Task: estimate the HSE06+D3(BJ) result for Sc2SiGeSe6 (space group R3) (-4.5% biaxial strain in the (0001) plane, other dimensions held) (remark: without LO-TO splitting).
Answer: highest optical phonon frequency at Γ 488 1/cm

Task: estimate the r²SCAN result for CoRh2Mo3 (space group P-6m2) (at 2 GPa) (remark: without LO-TO splitting).
Answer: highest optical phonon frequency at Γ 226 1/cm

Q: What does GGA-PBEsol give for AgAu5 (space group Cmmm) (-0.5% uniaxial strain along [010]) (remark: without LO-TO splitting)?
A: The highest optical phonon frequency at Γ is 158 1/cm.

Q: What does HSE give for ThCr2Si2-type Co2SrSi2 (+1% biaxial strain in the (001) plane) (remark: without LO-TO splitting)?
A: The highest optical phonon frequency at Γ is 395 1/cm.

Q: What does GGA-PBEsol give for ordered Mo0.75W0.25O3 (space group P1) (+1.5% biaxial strain in the (001) plane) (remark: without LO-TO splitting)?
A: The highest optical phonon frequency at Γ is 1025 1/cm.

Q: What does GGA-PBEsol give for InAg2Au (space group I-4m2) (remark: without LO-TO splitting)?
A: The highest optical phonon frequency at Γ is 154 1/cm.

Task: estimate the r²SCAN result for GaGeSb (space group R-3m) (remark: without LO-TO splitting).
Answer: highest optical phonon frequency at Γ 254 1/cm

Task: estimate the r²SCAN result for CdMgSrN2 (space group I4mm) (remark: without LO-TO splitting).
Answer: highest optical phonon frequency at Γ 651 1/cm

Q: What does GGA-PBEsol give for CdLiPTe4 (space group I-4) (-1.6% uniaxial strain along [110]) (remark: without LO-TO splitting)?
A: The highest optical phonon frequency at Γ is 354 1/cm.

Task: estimate the GGA-PBEsol result for WGeSi (space group C2/m) (remark: without LO-TO splitting).
Answer: highest optical phonon frequency at Γ 392 1/cm

Task: estimate the HSE06+D3 result for Se2O (space group C2) (remark: without LO-TO splitting).
Answer: highest optical phonon frequency at Γ 535 1/cm

Q: What does r²SCAN give for Au2HfMg (space group Fm-3m) (on the lattice of MgHfPd2) (remark: without LO-TO splitting)?
A: The highest optical phonon frequency at Γ is 275 1/cm.

Q: What does HSEsol give for PdPtCa2 (space group Fm-3m) (remark: without LO-TO splitting)?
A: The highest optical phonon frequency at Γ is 229 1/cm.

Task: estimate the HSE result for ordered Hg0.25Mg0.75O (space group P-4m2) (remark: without LO-TO splitting).
Answer: highest optical phonon frequency at Γ 631 1/cm

Q: What does GGA-PBEsol give for Pt3NiTa6 (space group Amm2) (+1.5% biaxial strain in the (100) plane, other dimensions held) (remark: without LO-TO splitting)?
A: The highest optical phonon frequency at Γ is 175 1/cm.

Q: What does GGA-PBEsol give for CuCdLa2 (space group Amm2) (remark: without LO-TO splitting)?
A: The highest optical phonon frequency at Γ is 152 1/cm.